Calculated properties

formula & space group & case & functional & result \\
\hline
Al₃In₃N₅P & P3m1 & biaxially strained by -0.75% in the (0001) plane & r2SCAN0 & theoretical min. direct gap 0.448 eV \\
Al₃Ni₂ & P3̄m1 & lattice fixed to that of Pt₂Al₃ & PW91 & density of electronic states g(E) within roughly 0.2 eV on either side of the Fermi level 0.300 states/eV per atom \\
HfZrSiGeO8 & Cm & - & vdW-DF & hole effective mass mh* harmonically averaged over directions 5.001 m_e \\
SnCa & Cmcm & - & revTPSS & theoretical energy gap 0.00 eV \\